Relaxed structures from a DFT study of an O vacancy near the interface of SiO2 on relaxed Si0.25Ge0.75(001)

They can include metastable forms and reference structures, such as a clean host or a free molecule. Learned potentials proposed many of the starting structures, and made any amorphous part.

A periodic cell (Ge70H4O71Si66, charge +2), relaxed in r2SCAN:
211
Lattice="11.2212 0 0 0 11.2212 0 0.0683 0.5976 30.4881" pbc="T T T"
O 10.605 5.55 0.107
O 11.143 0.307 0.361
Ge 6.683 1.167 0.487
Ge 1.69 7.436 0.498
O 5.396 9.285 0.453
O 3.588 11.106 0.452
Si 4.818 4.846 0.704
Si 6.714 6.382 0.733
Si 0.986 1.472 0.802
Si 9.668 4.484 0.901
Si 10.093 10.367 0.852
Si 5.905 8.374 1.722
Si 2.775 0.374 1.823
Ge 5.675 2.94 1.905
Ge 2.926 5.825 1.875
Ge 8.349 0.197 2.037
Ge 0.116 8.646 1.981
Ge 11.083 3.031 2.109
Ge 8.339 5.746 2.326
Ge 4.183 1.618 3.324
Ge 1.472 4.418 3.333
Ge 4.311 7.278 3.289
Ge 7.054 9.835 3.331
Ge 1.591 10.038 3.327
Ge 9.871 7.279 3.431
Ge 9.721 1.608 3.517
Ge 7.015 4.198 3.578
Ge 5.592 0.103 4.694
Ge 0.043 0.149 4.753
Si 2.841 3.021 4.758
Ge 0.042 5.793 4.784
Ge 5.579 5.759 4.79
Si 2.927 8.636 4.754
Si 8.485 8.626 4.831
Si 8.443 2.956 4.987
Ge 1.442 1.616 6.135
Ge 1.479 7.239 6.127
Ge 7.066 7.185 6.146
Ge 7.002 1.508 6.195
Si 4.183 4.383 6.176
Si 9.862 4.398 6.206
Si 4.235 9.993 6.164
Si 9.861 9.997 6.177
Ge 5.639 8.613 7.547
Ge 2.848 0.179 7.55
Ge 0.032 3.003 7.573
Ge 5.592 2.983 7.561
Ge 2.825 5.791 7.569
Ge 8.461 5.787 7.583
Ge 0.034 8.614 7.566
Ge 8.466 11.363 7.587
Ge 4.202 1.604 9.017
Ge 9.84 1.6 8.996
Ge 1.434 4.386 9.009
Ge 7.048 4.367 8.996
Ge 4.22 7.224 8.979
Ge 9.83 7.221 9.01
Ge 1.453 9.997 9.005
Ge 7.052 9.975 9.008
Si 2.84 3.023 10.405
Si 8.466 2.997 10.384
Ge 5.603 5.789 10.393
Ge 11.209 5.768 10.41
Si 2.854 8.611 10.398
Si 8.436 8.615 10.407
Ge 5.634 11.401 10.409
Ge 11.24 11.4 10.42
Ge 1.455 1.64 11.8
Ge 7.079 1.628 11.79
Si 4.201 4.4 11.775
Si 9.807 4.358 11.784
Ge 1.443 7.186 11.761
Ge 7.025 7.223 11.791
Si 4.23 9.994 11.762
Si 9.808 9.988 11.755
Ge 11.182 8.573 13.104
Ge 11.224 3.034 13.216
Ge 5.654 3.084 13.159
Ge 2.811 5.748 13.209
Ge 8.412 5.753 13.16
Ge 5.579 8.627 13.216
Ge 2.891 11.409 13.153
Ge 8.483 11.408 13.194
Ge 1.386 9.993 14.438
Ge 4.315 1.654 14.567
Ge 9.825 7.121 14.559
Ge 4.122 7.229 14.63
Ge 7.095 9.982 14.607
Ge 9.841 1.631 14.656
Ge 1.409 4.383 14.725
Ge 6.972 4.484 14.699
Si 2.668 8.631 15.932
Si 8.504 8.561 15.945
Si 2.831 2.888 16.022
Si 8.435 3.075 16.014
Ge 0.081 11.379 15.984
Ge 5.734 11.459 16.048
Ge 5.541 5.967 16.138
Ge 11.228 5.861 16.156
Si 10.318 9.525 17.121
Ge 3.776 10.399 17.064
Si 2.05 0.882 17.151
Si 4.168 4.368 17.336
Si 0.846 7.867 17.27
Si 7.305 1.581 17.397
Si 7.037 7.42 17.417
Ge 9.89 4.256 17.534
H 10.887 3.212 18.056
Si 5.445 2.642 18.292
O 8.459 0.92 18.363
O 7.682 6.315 18.422
O 6.463 8.594 18.445
H 3.976 10.07 18.543
O 3.238 5.023 18.553
O 9.905 9.922 18.675
O 1.943 0.829 18.818
O 1.037 7.74 18.924
O 4.431 1.805 19.244
Si 8.851 5.584 19.248
Si 9.049 11.062 19.422
O 0.816 5.256 19.674
Si 2.907 1.633 19.828
Si 2.282 4.614 19.799
O 9.91 6.709 19.767
Si 6.672 9.169 19.935
O 2.155 3.039 19.966
Si 0.294 6.765 19.975
O 7.731 10.369 20.077
O 10.013 0.568 20.514
O 8.115 4.996 20.617
O 5.261 9.682 20.563
O 7.197 7.956 20.934
O 5.483 5.424 20.981
O 2.884 5.132 21.202
O 3.897 7.522 21.212
O 3.144 0.972 21.261
O 0.617 7.208 21.49
Si 6.881 4.979 21.622
Si 4.119 5.999 21.683
Si 4.436 8.945 21.75
Si 10.565 11.392 21.993
O 9.938 9.918 22.226
O 0.946 11.278 22.238
O 3.207 9.803 22.297
O 6.789 3.576 22.378
Si 2.551 11.286 22.448
Si 6.996 7.897 22.525
O 7.039 6.199 22.899
O 5.576 8.566 22.9
O 9.981 1.22 23.062
Si 0.509 6.91 23.069
O 4.276 5.866 23.29
O 11.003 5.493 23.361
O 8.202 8.39 23.407
Si 9.655 9.081 23.565
O 1.965 6.951 23.737
O 10.825 8.022 23.8
O 3.056 0.616 23.876
Si 6.551 2.991 23.89
O 5.176 2.188 24.004
O 7.728 1.969 24.245
Si 9.343 1.929 24.359
O 9.846 3.444 24.381
Si 3.224 6.289 24.476
Si 7.207 5.832 24.645
Si 10.176 4.977 24.651
O 6.571 4.365 24.793
O 8.786 5.822 24.805
O 9.526 10.026 24.827
Si 4.08 1.366 24.885
O 2.828 4.988 25.315
O 6.476 7.027 25.418
O 3.901 7.397 25.423
O 9.744 1.187 25.733
O 3.219 2.446 25.695
O 4.807 11.597 25.945
O 11.005 5.171 26.003
Si 10.159 10.871 26.028
O 0.555 10.743 26.082
Si 5.209 7.616 26.344
Si 3.244 3.878 26.413
O 5.245 9.171 26.782
O 4.688 4.209 27.048
Si 4.51 10.579 27.192
O 2.895 10.428 27.275
O 9.546 10.272 27.391
Si 1.408 11.016 27.449
O 2.209 3.848 27.621
Si 10.764 5.088 27.603
O 1.331 1.378 27.731
O 5.179 6.712 27.67
O 9.255 5.59 27.933
O 10.963 3.555 28.124
Si 5.307 5.173 28.186
O 6.854 4.726 28.313
O 0.617 6.097 28.279
Si 1.192 2.849 28.366
O 0.641 10.239 28.645
O 5.012 11.124 28.644
Si 10.308 9.741 28.72
O 10.367 8.143 28.876
Si 8.108 5.419 29.065
Si 0.213 7.08 29.516
O 4.555 5.059 29.607
H 7.442 2.311 29.732
O 7.547 6.813 29.724
O 1.578 2.796 29.922
O 9.508 10.369 29.964
O 8.709 4.466 30.244
Si 5.105 11.323 30.284
H 2.755 9.059 30.449

A periodic cell (Ge70H4O71Si66, charge +2), relaxed in r2SCAN:
211
Lattice="11.2212 0 0 0 11.2212 0 0.0683 0.5976 30.4881" pbc="T T T"
O 10.647 5.54 0.095
O 11.162 0.334 0.362
Ge 1.696 7.431 0.433
O 3.594 11.125 0.427
Ge 6.688 1.155 0.457
O 5.383 9.291 0.466
Si 4.817 4.808 0.68
Si 6.713 6.372 0.701
Si 0.993 1.513 0.788
Si 10.109 10.384 0.807
Si 9.678 4.491 0.858
Si 5.909 8.37 1.711
Si 2.792 0.387 1.797
Ge 2.927 5.822 1.842
Ge 5.7 2.93 1.907
Ge 0.135 8.645 1.941
Ge 8.358 0.202 2.019
Ge 11.073 3.047 2.119
Ge 8.354 5.755 2.3
Ge 4.199 1.619 3.31
Ge 1.483 4.426 3.312
Ge 4.309 7.269 3.262
Ge 7.079 9.83 3.308
Ge 1.601 10.039 3.288
Ge 9.887 7.285 3.394
Ge 9.721 1.609 3.502
Ge 7.043 4.204 3.553
Ge 5.615 0.103 4.692
Ge 0.066 0.151 4.747
Si 2.939 8.637 4.744
Si 2.86 3.026 4.755
Ge 0.058 5.805 4.78
Ge 5.595 5.772 4.783
Si 8.503 8.626 4.827
Si 8.453 2.96 4.996
Ge 1.464 1.618 6.123
Ge 1.498 7.246 6.116
Ge 7.088 7.186 6.136
Si 4.255 9.991 6.147
Ge 7.018 1.508 6.189
Si 4.209 4.385 6.161
Si 9.883 4.403 6.191
Si 9.884 9.997 6.161
Ge 2.876 0.18 7.562
Ge 0.059 3.007 7.584
Ge 5.613 2.99 7.582
Ge 2.856 5.798 7.582
Ge 8.484 5.79 7.597
Ge 0.057 8.619 7.584
Ge 5.662 8.615 7.559
Ge 8.493 11.363 7.601
Ge 4.227 1.604 9.024
Ge 9.867 1.605 8.997
Ge 1.464 4.39 9.01
Ge 7.075 4.369 8.999
Ge 4.249 7.227 8.985
Ge 9.855 7.224 9.014
Ge 1.481 10.004 9.01
Ge 7.075 9.981 9.009
Si 2.865 3.024 10.435
Si 8.499 2.999 10.416
Ge 0.024 5.775 10.438
Ge 5.638 5.795 10.421
Si 2.885 8.618 10.427
Si 8.459 8.618 10.429
Ge 0.055 11.413 10.448
Ge 5.667 11.409 10.443
Ge 1.486 1.645 11.835
Ge 7.109 1.638 11.816
Si 4.234 4.402 11.789
Si 9.85 4.363 11.805
Ge 1.479 7.193 11.782
Ge 7.046 7.236 11.809
Si 4.262 9.998 11.787
Si 9.833 10 11.759
Ge 11.216 8.593 13.128
Ge 5.679 3.092 13.202
Ge 2.852 5.751 13.244
Ge 8.441 5.76 13.177
Ge 2.939 11.426 13.208
Ge 8.515 11.405 13.224
Ge 0.049 3.046 13.278
Ge 5.608 8.634 13.262
Ge 1.421 10.003 14.472
Ge 4.376 1.648 14.631
Ge 9.857 7.133 14.559
Ge 7.106 10.007 14.646
Ge 9.865 1.63 14.684
Ge 7.01 4.51 14.714
Ge 4.147 7.23 14.676
Ge 1.496 4.376 14.782
Si 8.536 8.573 15.939
Si 8.439 3.069 16.011
Si 2.683 8.635 15.981
Ge 0.13 11.401 16.021
Si 2.952 2.912 16.12
Ge 0.039 5.862 16.143
Ge 5.797 11.468 16.108
Ge 5.573 5.964 16.181
Si 10.325 9.554 17.129
Ge 3.819 10.404 17.081
Si 2.112 0.904 17.201
Si 0.823 7.866 17.293
Si 7.078 7.442 17.427
Si 7.246 1.693 17.481
Ge 9.936 4.243 17.474
Si 4.327 4.34 17.485
H 10.953 3.189 17.933
O 8.496 0.981 18.302
O 7.747 6.304 18.357
O 6.515 8.612 18.437
O 3.275 5.101 18.533
H 4.017 10.05 18.549
O 9.877 9.956 18.659
Si 5.662 2.86 18.816
O 1.998 0.831 18.855
O 0.912 7.707 18.935
O 4.489 1.754 19.219
Si 8.829 5.454 19.201
Si 9.03 11.124 19.395
O 0.841 5.213 19.621
Si 3 1.645 19.845
Si 2.339 4.652 19.789
O 2.276 3.071 19.921
O 9.861 6.517 19.871
Si 6.669 9.218 19.942
Si 0.247 6.675 19.998
O 7.692 10.462 20.021
O 8 4.618 20.323
O 10.003 0.621 20.481
O 5.223 9.731 20.484
Si 6.502 4.074 20.705
O 5.48 5.321 20.928
O 7.187 8.055 20.958
O 2.883 5.202 21.193
O 4.029 7.511 21.185
O 3.193 1.03 21.305
O 0.622 7.147 21.483
Si 4.203 5.979 21.664
Si 4.442 8.983 21.704
Si 10.57 11.421 21.952
O 6.59 3.222 22.08
O 3.137 9.788 22.174
O 9.995 9.927 22.158
O 0.951 11.347 22.167
Si 2.546 11.281 22.414
Si 6.949 7.972 22.564
O 5.552 8.76 22.889
O 9.985 1.216 23.049
O 6.898 6.428 23.015
Si 0.454 6.862 23.061
O 10.914 5.463 23.328
O 4.243 5.871 23.277
O 8.139 8.611 23.402
Si 9.648 9.115 23.502
Si 6.476 2.925 23.672
O 10.755 7.988 23.739
O 1.884 6.889 23.785
O 3.021 0.519 23.89
O 5.12 2.11 23.97
O 7.676 1.943 24.11
Si 9.273 1.924 24.307
O 9.792 3.426 24.379
O 6.51 4.322 24.513
Si 7.096 5.837 24.515
Si 3.188 6.243 24.454
Si 10.062 4.974 24.612
O 8.681 5.783 24.819
O 9.657 10.057 24.776
Si 4.064 1.287 24.864
O 2.846 4.896 25.264
O 3.827 7.332 25.46
O 6.402 6.862 25.581
O 9.649 1.203 25.714
O 3.213 2.344 25.735
O 4.802 11.512 25.924
O 10.945 5.173 25.951
Si 10.163 10.922 25.996
O 0.562 10.865 26.114
Si 3.258 3.812 26.374
Si 5.138 7.523 26.384
O 5.191 9.086 26.834
O 4.699 4.139 27.035
Si 4.499 10.52 27.175
O 2.884 10.428 27.328
O 9.55 10.276 27.354
Si 10.745 5.098 27.539
Si 1.411 11.044 27.482
O 2.229 3.851 27.602
O 5.022 6.668 27.762
O 1.353 1.383 27.869
O 9.249 5.602 27.931
O 10.97 3.585 28.116
Si 5.259 5.122 28.178
O 0.595 6.122 28.221
O 6.824 4.731 28.332
Si 1.203 2.896 28.372
O 0.63 10.22 28.65
O 5.029 11.095 28.629
Si 10.292 9.749 28.681
O 10.325 8.154 28.903
Si 8.091 5.428 29.031
Si 0.195 7.08 29.461
O 4.542 4.934 29.628
H 7.459 2.332 29.726
O 7.554 6.827 29.714
O 9.503 10.403 29.935
O 1.562 2.906 29.952
O 8.697 4.484 30.232
Si 5.104 11.311 30.245
H 2.78 9.057 30.428

A periodic cell (Ge70H4O71Si66, charge +1, net moment 1 μB), relaxed in r2SCAN:
211
Lattice="11.2212 0 0 0 11.2212 0 0.0683 0.5976 30.4881" pbc="T T T"
O 10.605 5.544 0.097
O 11.146 0.307 0.355
O 5.392 9.284 0.449
O 3.585 11.108 0.445
Ge 6.683 1.165 0.488
Ge 1.69 7.432 0.501
Si 4.819 4.846 0.706
Si 6.712 6.384 0.735
Si 0.986 1.473 0.804
Si 9.667 4.484 0.901
Si 10.095 10.369 0.851
Si 5.904 8.375 1.723
Si 2.775 0.373 1.823
Ge 5.676 2.939 1.907
Ge 2.929 5.823 1.88
Ge 8.351 0.195 2.038
Ge 0.115 8.647 1.981
Ge 11.083 3.031 2.11
Ge 8.34 5.746 2.325
Ge 4.185 1.612 3.326
Ge 1.474 4.414 3.339
Ge 4.317 7.275 3.293
Ge 7.056 9.831 3.332
Ge 1.596 10.034 3.329
Ge 9.875 7.274 3.435
Ge 9.725 1.604 3.521
Ge 7.02 4.195 3.581
Ge 5.597 0.099 4.698
Ge 0.048 0.145 4.757
Si 2.845 3.015 4.762
Ge 0.046 5.791 4.789
Ge 5.585 5.753 4.795
Si 2.931 8.633 4.757
Si 8.488 8.621 4.833
Si 8.448 2.952 4.99
Ge 1.448 1.608 6.142
Ge 1.486 7.234 6.135
Ge 7.009 1.502 6.199
Si 4.189 4.375 6.182
Si 9.868 4.392 6.213
Ge 7.073 7.179 6.153
Si 4.241 9.987 6.169
Si 9.866 9.99 6.182
Ge 2.855 0.172 7.559
Ge 0.038 2.996 7.581
Ge 5.6 2.975 7.566
Ge 2.833 5.785 7.575
Ge 8.469 5.78 7.591
Ge 0.04 8.607 7.572
Ge 5.645 8.607 7.552
Ge 8.473 11.358 7.592
Ge 4.211 1.597 9.026
Ge 9.85 1.59 9.007
Ge 1.445 4.378 9.017
Ge 7.057 4.353 9.002
Ge 4.232 7.213 8.99
Ge 9.838 7.215 9.019
Ge 1.46 9.99 9.015
Ge 7.061 9.969 9.013
Si 2.849 3.015 10.415
Si 8.477 2.987 10.397
Ge 5.616 5.775 10.398
Ge 11.219 5.758 10.418
Si 2.866 8.604 10.406
Si 8.444 8.61 10.412
Ge 0.031 11.393 10.433
Ge 5.645 11.395 10.418
Ge 1.466 1.633 11.818
Ge 7.089 1.619 11.806
Si 9.823 4.348 11.795
Si 4.214 4.388 11.787
Ge 1.454 7.176 11.77
Ge 7.035 7.209 11.79
Si 4.244 9.985 11.774
Si 9.812 9.984 11.765
Ge 11.192 8.567 13.107
Ge 11.24 3.029 13.241
Ge 5.659 3.072 13.177
Ge 2.82 5.734 13.222
Ge 8.424 5.743 13.16
Ge 5.595 8.607 13.214
Ge 2.917 11.413 13.171
Ge 8.489 11.394 13.21
Ge 1.398 9.989 14.437
Ge 4.348 1.633 14.608
Ge 9.842 7.106 14.562
Ge 4.136 7.213 14.639
Ge 7.089 9.964 14.617
Ge 9.839 1.629 14.673
Ge 6.994 4.484 14.699
Ge 1.446 4.359 14.758
Si 8.518 8.548 15.936
Si 2.675 8.624 15.93
Si 8.414 3.057 16.026
Ge 0.096 11.378 15.982
Si 2.89 2.89 16.079
Ge 5.549 5.941 16.148
Ge 5.768 11.422 16.058
Ge 11.243 5.847 16.162
Si 10.321 9.529 17.112
Ge 3.788 10.389 17.056
Si 2.065 0.876 17.157
Si 0.849 7.867 17.263
Si 7.217 1.622 17.426
Si 4.253 4.336 17.417
Si 7.043 7.411 17.402
Ge 9.883 4.247 17.526
H 10.878 3.208 18.063
O 8.432 0.943 18.34
O 7.685 6.32 18.428
O 6.467 8.59 18.431
O 3.243 5.087 18.532
H 3.97 10.036 18.531
Si 5.572 2.797 18.625
O 9.891 9.943 18.659
O 1.927 0.805 18.823
O 1.043 7.748 18.922
O 4.422 1.739 19.193
Si 8.857 5.583 19.242
Si 9.025 11.089 19.389
O 0.826 5.259 19.673
Si 2.923 1.631 19.793
Si 2.301 4.628 19.765
O 9.917 6.711 19.761
O 2.181 3.051 19.892
Si 6.671 9.175 19.915
Si 0.3 6.766 19.965
O 7.72 10.382 20.061
O 9.991 0.579 20.502
O 5.254 9.675 20.546
O 8.129 5.016 20.63
O 7.202 7.971 20.926
O 5.485 5.496 20.977
O 2.894 5.115 21.191
O 3.843 7.539 21.217
O 3.114 1.022 21.265
O 0.619 7.207 21.485
Si 6.869 4.987 21.593
Si 4.102 6.017 21.672
Si 4.42 8.956 21.732
Si 10.547 11.398 21.973
O 9.919 9.925 22.217
O 0.927 11.278 22.232
O 3.206 9.834 22.282
O 6.753 3.593 22.364
Si 2.535 11.311 22.431
Si 6.983 7.903 22.511
O 7.035 6.207 22.894
O 5.558 8.563 22.883
O 9.969 1.223 23.054
Si 0.495 6.909 23.059
O 4.258 5.878 23.282
O 10.99 5.492 23.356
O 8.178 8.406 23.408
Si 9.637 9.085 23.552
O 1.94 6.952 23.752
O 10.802 8.019 23.783
O 3.033 0.628 23.873
Si 6.531 3.005 23.872
O 5.16 2.196 24.003
O 7.712 1.983 24.223
Si 9.325 1.932 24.345
O 9.837 3.444 24.385
Si 3.212 6.293 24.471
Si 10.163 4.979 24.646
Si 7.195 5.841 24.626
O 6.558 4.374 24.783
O 8.774 5.823 24.805
O 9.523 10.02 24.824
Si 4.064 1.368 24.877
O 2.831 4.988 25.314
O 6.465 7.031 25.413
O 3.888 7.401 25.421
O 9.715 1.186 25.722
O 3.212 2.443 25.704
O 4.797 11.595 25.933
O 10.995 5.175 25.997
Si 10.146 10.875 26.02
O 0.544 10.762 26.077
Si 5.2 7.617 26.337
Si 3.242 3.88 26.414
O 5.235 9.171 26.779
O 4.686 4.205 27.051
Si 4.502 10.582 27.185
O 2.886 10.436 27.268
O 9.542 10.273 27.387
Si 1.4 11.026 27.443
O 2.206 3.855 27.621
Si 10.76 5.096 27.598
O 1.324 1.386 27.734
O 5.171 6.712 27.664
O 9.252 5.595 27.932
O 10.96 3.564 28.123
Si 5.304 5.175 28.184
O 6.853 4.73 28.311
O 0.614 6.107 28.269
Si 1.189 2.858 28.369
O 0.637 10.242 28.637
O 5.006 11.124 28.638
Si 10.305 9.745 28.717
O 10.365 8.148 28.878
Si 8.105 5.423 29.065
Si 0.213 7.083 29.514
O 4.556 5.062 29.606
H 7.441 2.305 29.729
O 7.545 6.816 29.723
O 1.576 2.803 29.924
O 9.507 10.376 29.96
O 8.707 4.467 30.242
Si 5.103 11.323 30.281
H 2.752 9.054 30.444

A periodic cell (Ge70H4O71Si66, charge +1, net moment 1 μB), relaxed in r2SCAN:
211
Lattice="11.2212 0 0 0 11.2212 0 0.0683 0.5976 30.4881" pbc="T T T"
O 10.636 5.534 0.103
O 11.157 0.339 0.357
O 3.587 11.13 0.43
Ge 6.684 1.161 0.475
Ge 1.692 7.431 0.461
O 5.375 9.295 0.475
Si 4.812 4.812 0.695
Si 6.701 6.378 0.715
Si 0.987 1.515 0.801
Si 10.105 10.39 0.819
Si 9.667 4.491 0.88
Si 5.902 8.372 1.722
Si 2.783 0.392 1.805
Ge 5.693 2.935 1.918
Ge 2.925 5.823 1.858
Ge 8.357 0.201 2.028
Ge 0.126 8.654 1.952
Ge 11.068 3.045 2.128
Ge 8.342 5.76 2.311
Ge 4.193 1.619 3.321
Ge 1.477 4.426 3.328
Ge 4.31 7.271 3.279
Ge 7.07 9.833 3.321
Ge 1.599 10.044 3.303
Ge 9.882 7.289 3.409
Ge 9.719 1.608 3.519
Ge 7.036 4.206 3.572
Ge 5.609 0.105 4.697
Si 2.935 8.641 4.749
Ge 0.059 0.153 4.755
Si 2.854 3.027 4.761
Ge 0.052 5.807 4.784
Ge 5.591 5.767 4.792
Si 8.499 8.63 4.832
Si 8.451 2.962 5
Ge 1.458 1.619 6.135
Ge 1.493 7.248 6.127
Ge 7.083 7.189 6.146
Ge 7.013 1.511 6.199
Si 4.201 4.386 6.175
Si 9.879 4.405 6.203
Si 4.25 9.994 6.158
Si 9.877 10 6.175
Ge 2.869 0.183 7.563
Ge 0.053 3.01 7.585
Ge 5.609 2.99 7.581
Ge 2.846 5.8 7.582
Ge 8.48 5.792 7.596
Ge 0.051 8.621 7.584
Ge 5.657 8.619 7.558
Ge 8.486 11.368 7.6
Ge 4.223 1.606 9.03
Ge 9.862 1.607 9.005
Ge 1.458 4.392 9.018
Ge 7.072 4.37 9.005
Ge 4.243 7.229 8.99
Ge 9.849 7.226 9.02
Ge 1.475 10.005 9.017
Ge 7.071 9.983 9.015
Si 2.861 3.027 10.429
Si 8.495 3.003 10.411
Ge 5.632 5.796 10.412
Ge 11.238 5.776 10.433
Si 2.881 8.62 10.421
Si 8.454 8.621 10.423
Ge 0.049 11.414 10.443
Ge 5.661 11.41 10.437
Ge 1.482 1.646 11.835
Ge 7.106 1.64 11.814
Si 4.231 4.404 11.788
Si 9.845 4.364 11.808
Ge 1.473 7.195 11.781
Ge 7.042 7.236 11.807
Si 4.257 10.001 11.789
Si 9.828 10.001 11.761
Ge 11.211 8.595 13.119
Ge 5.674 3.093 13.19
Ge 2.848 5.754 13.233
Ge 8.435 5.762 13.167
Ge 2.933 11.426 13.199
Ge 8.51 11.407 13.215
Ge 0.046 3.047 13.27
Ge 5.606 8.635 13.252
Ge 1.414 10.004 14.469
Ge 4.372 1.65 14.624
Ge 9.852 7.134 14.555
Ge 7.103 10.008 14.641
Ge 9.86 1.632 14.678
Ge 7.005 4.51 14.706
Ge 4.144 7.231 14.669
Ge 1.493 4.379 14.775
Si 8.534 8.576 15.935
Si 8.432 3.068 16.002
Si 2.678 8.634 15.974
Ge 0.125 11.406 16.016
Si 2.947 2.914 16.112
Ge 0.037 5.865 16.133
Ge 5.793 11.47 16.099
Ge 5.57 5.966 16.171
Si 10.324 9.557 17.124
Ge 3.814 10.405 17.071
Si 2.108 0.906 17.193
Si 0.82 7.866 17.288
Si 7.075 7.442 17.419
Si 7.243 1.692 17.474
Ge 9.93 4.246 17.459
Si 4.324 4.342 17.474
H 10.943 3.193 17.932
O 8.489 0.983 18.31
O 7.741 6.31 18.363
O 6.509 8.61 18.437
O 3.277 5.098 18.536
H 4.008 10.053 18.541
O 9.879 9.959 18.66
Si 5.66 2.865 18.803
O 1.999 0.833 18.852
O 0.907 7.702 18.935
O 4.493 1.756 19.22
Si 8.824 5.449 19.192
Si 9.027 11.123 19.392
O 0.84 5.205 19.62
Si 3.002 1.643 19.839
Si 2.339 4.649 19.787
O 2.278 3.068 19.931
O 9.858 6.507 19.875
Si 6.666 9.215 19.938
Si 0.244 6.666 19.993
O 7.694 10.455 20.025
O 7.996 4.617 20.321
O 9.996 0.618 20.488
O 5.223 9.731 20.487
Si 6.496 4.074 20.697
O 5.479 5.326 20.93
O 7.18 8.053 20.959
O 2.88 5.202 21.193
O 4.02 7.513 21.186
O 3.197 1.028 21.302
O 0.619 7.129 21.484
Si 4.199 5.981 21.662
Si 4.437 8.984 21.703
Si 10.569 11.421 21.956
O 6.583 3.23 22.08
O 3.134 9.79 22.178
O 10.009 9.922 22.165
O 0.952 11.358 22.17
Si 2.547 11.287 22.414
Si 6.944 7.975 22.564
O 5.544 8.756 22.891
O 6.902 6.432 23.019
O 9.981 1.212 23.056
Si 0.45 6.843 23.06
O 10.923 5.438 23.338
O 4.238 5.873 23.276
O 8.129 8.629 23.399
Si 9.647 9.106 23.502
Si 6.471 2.931 23.67
O 10.732 7.957 23.731
O 1.878 6.888 23.79
O 3.023 0.524 23.89
O 5.119 2.114 23.976
O 7.674 1.95 24.106
Si 9.268 1.918 24.316
O 9.797 3.416 24.408
O 6.506 4.327 24.514
Si 7.097 5.84 24.518
Si 3.187 6.246 24.456
Si 10.066 4.966 24.627
O 8.682 5.778 24.816
O 9.673 10.035 24.785
Si 4.063 1.291 24.871
O 2.85 4.902 25.273
O 3.83 7.339 25.455
O 6.405 6.869 25.581
O 9.628 1.183 25.718
O 3.21 2.351 25.735
O 4.797 11.516 25.932
O 10.942 5.182 25.966
Si 10.162 10.909 26.006
O 0.56 10.872 26.122
Si 3.257 3.816 26.384
Si 5.138 7.526 26.387
O 5.188 9.09 26.836
O 4.699 4.139 27.044
Si 4.497 10.525 27.188
O 2.881 10.431 27.332
O 9.55 10.261 27.361
Si 1.409 11.05 27.494
O 2.225 3.854 27.607
Si 10.74 5.103 27.556
O 5.019 6.667 27.758
O 1.355 1.389 27.872
O 9.242 5.603 27.941
O 10.968 3.585 28.119
Si 5.258 5.124 28.191
O 0.592 6.123 28.236
O 6.823 4.734 28.336
Si 1.201 2.9 28.386
O 5.027 11.099 28.638
Si 10.292 9.747 28.698
O 0.629 10.224 28.656
O 10.329 8.153 28.916
Si 8.086 5.43 29.049
Si 0.197 7.079 29.486
O 4.539 4.941 29.635
H 7.451 2.327 29.735
O 7.544 6.829 29.723
O 9.5 10.408 29.941
O 1.559 2.909 29.961
O 8.691 4.483 30.244
Si 5.101 11.318 30.261
H 2.769 9.054 30.435
